The XPS O 1s signal of CaO2 (calcium oxide) (I4/mmm) (reference: IrO2, in space group 136) was studied in r²SCAN, where its binding energy from the valence band top equals 530.73 eV, its binding energy shift equals 0.73 eV, its initial state part of the shift equals -1.39 eV and its screening part of the shift equals 2.12 eV.